Calculated properties

Ba4Ga2HfTeO12 in C2/m / HSE06 / computed band gap: 2.85 eV
CaNi3O7 in R-3 / r2SCAN+U+rVV10 / shear modulus: 52 GPa / Young's modulus: 135 GPa